DFT results

Crystal & Case & Functional & Remark & Result \\
\hline
a free-standing (111) film of 5 cation layers cut from polar orthorhombic (Pca21) HfO2 & polar axis c, with 4 × (O replaced by NH) on each face per 45 Å² cell & PBEsol on r²SCAN+rVV10 geometries & not checked against measurements; sensitive to the arrangement of H & E_vac(P+ face) − E_vac(P− face) -1.31 eV \\
ZnO (zinc oxide) & substitutional Tc impurity at the Zn site, charge +2, spin 1/2, about Cs symmetry, nucleus: O with 1 Tc at 1.90 Å and 3 Zn at 2.05 to 2.10 Å, 1.9 Å from the atom with the most spin, mean of 2 alike & DD-PBE0 on HSE06 geometries & the ground state is unsure & Fermi contact hyperfine coupling a_iso of ¹⁷O 0.57 MHz; anisotropic part b of the ¹⁷O hyperfine interaction (A∥ = a_iso + 2b) -4.37 MHz; C_Q(¹⁷O) 4.28 MHz; net spin within the atom's Voronoi cell 0.012 electrons \\